## Sb4Te2S in R-3m, (10-14) surface
r2SCAN+rVV10 results
remark: perhaps lowered by a distortion
surface energy: 0.49 J/m2

## Sr2CuO3Cl in P4/nmm
r2SCAN+U+rVV10 results
density: 5.01 g/cm³
energy above competing phases: 32 meV/atom

## AgCdTe4 in P2_1/c
Meep, on r2SCAN results
wire-grid extinction ratio at 193 nm: 20.4 dB
wire-grid transmittance at 193 nm: 30 %

## hexagonal Y3Ge5 in P-62c
DFT (r2SCAN) results
net magnetic moment: 0.00 μB/atom

## Tl2CdSiTe4 in I-42m
AMSET (on HSE06's bands) results
mobility of electrons in the photodiode: 20.9 cm²/(V s)
mobility of holes in the photodiode: 25.4 cm²/(V s)

## Ca2Mn3O8 in C2/m
Boltzmann equation in r2SCAN+U results
remark: without scattering by spins
ratio of the lattice thermal conductivity in r2SCAN+U at 300 K in the best direction to that in the worst: 1.7
lattice thermal conductivity in r2SCAN+U at 300 K in the worst direction: 12.48 W/(m K)
mean lattice thermal conductivity at 300 K by the Boltzmann equation in r2SCAN+U: 17.45 W/(m K)

## Ta3W in Immm, (010) surface
DFT (r2SCAN) results
surface energy: 2.82 J/m2

## BaTa2O6 in P-31m
hybrid DFT (HSE06) results
static dielectric constant: 15.4
observed: BaTa2O6 (phase not stated): static permittivity 22 (film)